Computed values

hexagonal La2O3 (P-3m1, No. 164), nitrogen dopant on an oxygen site adjacent to a nitrogen dopant on an oxygen site, charge -1, spin 1/2, on the O site with 6 La at a mean 2.73 Å and the O site with 4 La at a mean 2.39 Å, about Cs symmetry, nucleus: La with 6 O at 2.37 to 2.80 Å and 1 N at 2.74 Å, 2.74 Å from the atom with the most spin
functional: HSE06
remark: this charge is never the stable one; the isotropic part lacks core polarization
¹³⁹La A-tensor principal component (smallest in magnitude): -17.5 MHz
intermediate-magnitude principal value of the HFC tensor A(¹³⁹La): -19.6 MHz
¹³⁹La A-tensor principal component (largest in magnitude): -24.3 MHz